## Mg2Te3O8 (C2/c)
PBEsol results
cell volume per atom: 14.4 Å³ per atom

## LiBS2 (R3m)
PW91 results
conduction-band effective mass: 0.49 mₑ

## Ge2Ga2Se5 (P-3m1)
r2SCAN results
DOS near E_F (about ±0.2 eV): 0.144 states/eV per atom

## Li2Mn5Si4O14 (P1)
PBE+U results
E_f: -2.68 eV/atom

## Mo2S3Se (P3m1)
rev-vdW-DF2 results
E_f: -0.69 eV/atom

## Zr4HfO10 (Immm), under an applied pressure of 6 GPa
PBEsol results
remark: doubtful
hole eff. mass (directional harmonic avg.): 0.707 mₑ

## Ga3AlO6 (Cm), uniaxial [010] strain of -1%
PBEsol results
conduction-band effective mass: 0.27 mₑ

## KAlHf2O6 (P4/mmm)
SCAN results
remark: doubtful: it includes the strain energy of another functional's geometry
E_f: -2.73 eV/atom

## MoPt2Se6 (P-3m1)
rev-vdW-DF2 results
E_f: -0.34 eV/atom

## Ge2Sc2SeTe4 (Cm)
MACE-MPA-0 (machine-learned potential) results
remark: without LO-TO splitting
highest Γ-point phonon frequency: 176 cm⁻¹

## NaMn7O7F (P3m1), uniaxial [0001] strain of -1.6%
PBE results
remark: not the ground state
unit cell dimension a: 3.474 Å
unit-cell edge length c: 21.49 Å
density ρ: 3.982 g/cm3
average nearest-neighbor distance: 2.077 Å
minimum distance from Mn to its nearest neighbors: 2.055 Å
maximum distance from Mn to its first-shell neighbors: 2.131 Å

## Pd4S (P-42_1c)
PBEsol results
E_f: -0.23 eV/atom
measured: formation enthalpy -67 kJ/mol (298 K)

## In3GaP4 (Amm2)
PBEsol results
maximum distance from Ga to its first-shell neighbors: 2.434 Å

## cubic WC, lattice parameters set to TaC values
r²SCAN+SOC results
calculated band-gap energy: 0.00 eV
measured: unstrained WC (cubic, Fm-3m): band gap 0 eV (a metal, no gap)

## GaAlAsSb (P3m1), uniaxial [1-100] strain of -1%
PBE results
cell volume per atom: 26.6 Å³ per atom

## NbMo3S8 (Imm2)
PBE+rVV10L results
calculated band-gap energy: 0.00 eV